Simulation summary

Calculations on lanthanum arsenate (#88) with DFT-r2SCAN yield a stiffness matrix element C11 of 214 GPa, a stiffness matrix element C12 of 118 GPa, a stiffness matrix element C13 of 98.0 GPa, a stiffness matrix element C33 of 188 GPa, a stiffness matrix element C44 of 55.4 GPa and a stiffness matrix element C66 of 64.0 GPa.